Computed values

We ran r2SCAN+U on lanthanum chromium oxide [Pnma, no. 62] (at 300 K) and found that its median free path (heat carriers) is 56 nm, its median speed (heat carriers) is 3.3 km/s and its median lifetime (heat carriers) is 16 ps.

When YCuS₂ [Pnma, no. 62] (at 300 K) is calculated with DFT-r2SCAN, the median free path (heat carriers) is 28 nm, the median speed (heat carriers) is 2.4 km/s and the median lifetime (heat carriers) is 9.6 ps.

When Ge3SiO8 [P3221] (at 600 K) is calculated with DFT-r2SCAN, the median free path (heat carriers) is 28 nm, the median speed (heat carriers) is 3.0 km/s and the median lifetime (heat carriers) is 8.4 ps.

We ran DFT-r2SCAN on high-pressure orthorhombic iron tetraphosphide (at 300 K) and found that its median free path (heat carriers) is 67 nm, its median speed (heat carriers) is 4.5 km/s and its median lifetime (heat carriers) is 15 ps.

We ran DFT-r2SCAN on Ga₄SiO₈ [C2/m, no. 12] (at 600 K) and found that its median free path (heat carriers) is 15 nm, its median speed (heat carriers) is 3.6 km/s and its median lifetime (heat carriers) is 3.9 ps.

When Ca₂CuRh₃O₈ [Cm, no. 8] (at 600 K) is calculated with DFT-r2SCAN, the median free path (heat carriers) is 28 nm, the median speed (heat carriers) is 2.9 km/s and the median lifetime (heat carriers) is 7.4 ps.

We ran DFT-r2SCAN on tin(IV) pyrophosphate [P1̄, no. 2] (at 600 K) and found that its median free path (heat carriers) is 4.7 nm, its median speed (heat carriers) is 3.1 km/s and its median lifetime (heat carriers) is 1.5 ps.

When BaGaPO [P3m1, no. 156] (at 300 K) is calculated with DFT-r2SCAN, the median free path (heat carriers) is 27 nm, the median speed (heat carriers) is 2.3 km/s and the median lifetime (heat carriers) is 11 ps.

When MgFeSiO4 [Pnma] (at 600 K) is calculated with r2SCAN+U, the median free path (heat carriers) is 13 nm, the median speed (heat carriers) is 3.8 km/s and the median lifetime (heat carriers) is 3.0 ps.

We ran DFT-r2SCAN on Hf2TiO6 [P42/mnm] (at 300 K) and found that its median free path (heat carriers) is 19 nm, its median speed (heat carriers) is 3.3 km/s and its median lifetime (heat carriers) is 7.4 ps.

When FeTa₂S₆ [Cm, no. 8] (at 300 K) is calculated with r2SCAN+rVV10, the median free path (heat carriers) is 170 nm, the median speed (heat carriers) is 2.9 km/s and the median lifetime (heat carriers) is 47 ps.

When Ca₂BN₂F [Pnma, no. 62] (at 300 K) is calculated with DFT-r2SCAN, the median free path (heat carriers) is 12 nm, the median speed (heat carriers) is 3.1 km/s and the median lifetime (heat carriers) is 3.5 ps.